DFT results

With r²SCAN+rVV10, we obtain for PrOF (space group R-3m) (remark: 4f moments left out) a net magnetic moment of 0.00 μB per atom.
With r2SCAN, we obtain for ZrReTc (space group Imma) a net magnetic moment of 0.00 μB per atom.
With r2SCAN, we obtain for Li₂AuH₂ (space group I4/mmm) a net magnetic moment of 0.00 μB per atom.
With r2SCAN, we obtain for TiVH₃ (space group Pmm2) a net magnetic moment of 0.00 μB per atom.